Ta2TiZrSi8 (Pmm2, No. 25), Hf(Ta) defect (site 2 of 2), 1 in every 8 substituted by r2SCAN-L -> density of states within about 0.4 eV of the Fermi energy 0.388 states/eV per atom